With r²SCAN+U, we obtain for Ti15SiO32 (space group P1) a mass density of 3.86 g/cm³ and a decomposition energy ΔE_d (compound minus competing phases) of 22 meV/atom.
With r2SCAN meta-GGA, we obtain for Cs3Na2Ti8O18 (space group C2/m, no. 12) a bulk modulus K of 59 GPa.